Task: estimate the DFT-HSE06 result for O-vacancy defect near the interface of an amorphous Al2O3 film on amorphous SiO2 (2.1 Å into the amorphous Al2O3 from interface 1) (remark: one site in one model; a metastable level; an unsure charge correction; a lower structure may be missing; this method missed its lab check).
Answer: thermodynamic charge-state transition energy (+2/+1) measured from the valence band top of amorphous Al2O3 4.38 eV